Calculated properties

Within DFT-HSE06, RhGaMgO4 (space group Imma, No. 74) is found to have a calculated band gap of 2.58 eV.
Li6CrF12 (space group R-3) was studied in DFT-HSE06, where its calculated band gap equals 1.34 eV.
Within DFT-HSE06, TlTaWO6 (space group Ima2) is found to have a calculated band gap of 4.68 eV.
C9H6BrNO2 (space group P21/c, No. 14) was studied in DFT-HSE06, where its calculated band gap equals 3.87 eV.
MgBi2S4 (space group C2/m, No. 12) was studied in DFT-HSE06, where its calculated band gap equals 2.33 eV.
C14H14N4O3 (space group P-1, No. 2) was studied in DFT-HSE06, where its calculated band gap equals 2.20 eV.
NiCoAs2S2 (space group P21) was studied in DFT-r2SCAN, where its calculated band gap equals 0.00 eV.
AuLaBa2 (space group P4mm, No. 99) was studied in DFT-r2SCAN, where its calculated band gap equals 0.00 eV.